{"compound": "yttrium nickel arsenide YNi5As2", "space_group": "Immm, orthorhombic", "method": "r2SCAN", "Drude plasma frequency [eV]": 3.23, "rms electron group velocity at E_F [×10⁵ m/s]": 2.82, "product of resistivity and mean free path [×10⁻¹⁶ Ω m²]": 15.6, "lowest free-carrier plasma energy [eV]": 3.08, "largest principal plasma frequency [eV]": 3.32, "figure of merit ρλ along the optimal transport axis [×10⁻¹⁶ Ω m²]": 15.0}
{"compound": "Ag5Au2Sn", "space_group": "Pbam", "method": "r2SCAN", "Drude plasma frequency [eV]": 6.33, "rms electron group velocity at E_F [×10⁵ m/s]": 10.1, "product of resistivity and mean free path [×10⁻¹⁶ Ω m²]": 13.1, "lowest free-carrier plasma energy [eV]": 6.08, "largest principal plasma frequency [eV]": 6.79, "figure of merit ρλ along the optimal transport axis [×10⁻¹⁶ Ω m²]": 11.7}